Computed values

compound  space group  system  method  remark  surface energy per unit area [J/m2]
ordered Mg$_{0.5}$Cd$_{0.5}$Se  P-4m2  (100)-oriented surface  r2SCAN  -  0.5
Sc(TeO$_3$)F  P2$_1$/m  (110)-oriented surface  r2SCAN  -  0.6
Ca2Si5N8  Cc  (11-2) surface  r2SCAN  may be polar  2.1
Cd$_2$Sn$_2$Sb$_3$As  C2  (31-1)-oriented surface  RPBE  -  0.2
LiPd$_3$Si$_2$  P2$_1$/m  (101)-oriented surface  r2SCAN  perhaps lowered by a distortion  0.9
defect chalcopyrite HgIn$_2$Se$_4$  -  (100)-oriented surface  r2SCAN+rVV10  -  0.5
Ni$_{15}$PdSi$_8$O$_{32}$  C2/m  (20-1)-oriented surface  r2SCAN+U  -  1.9
SrMg$_8$Hg$_3$S$_{12}$  P1  (1-34)-oriented surface  r2SCAN  -  0.5
Mn$_5$GeSi$_2$  Cmcm  (111)-oriented surface  r2SCAN+rVV10  -  2.0
Y$_2$Te$_3$  Fddd  (001)-oriented surface  r2SCAN  -  0.4
Cs4BaI6  R-3c  (13-41) surface  r2SCAN+rVV10  -  0.2
Na$_6$ZnO$_4$  P6$_3$mc  (21-30)-oriented surface  r2SCAN  -  0.6
Hf$_2$NbAl  Cmcm  (111)-oriented surface  r2SCAN  -  2.2
CaAl12  I4/mmm  (100) surface  r2SCAN  -  0.9
GdZnIn  P63/mmc  (0001) surface  r2SCAN  -  1.1
YGa$_7$Se$_{20}$  Cm  (010)-oriented surface  r2SCAN+rVV10  perhaps lowered by a distortion  0.6
YIrSi$_3$  I4mm  (101)-oriented surface  r2SCAN  -  1.4
Zr4Re2N  Fd-3m  (210) surface  r2SCAN  -  2.4
Ca$_7$ZnV$_8$O$_{16}$  C2/m  (100)-oriented surface  r2SCAN  may be polar  1.0
Na3Li  Immm  (112) surface  r2SCAN  -  0.3
RhSi$_2$O(PO$_4$)$_3$  P321  (0001)-oriented surface  r2SCAN  may be polar  1.1
Mo$_9$NiSi$_6$  I-42m  (110)-oriented surface, spin-restricted  r2SCAN  -  2.5
Bi$_{10}$Te$_3$  R-3m  (10-14)-oriented surface  r2SCAN  -  0.3
hcp Hf  -  (0001)-oriented surface  r2SCAN+rVV10  -  2.2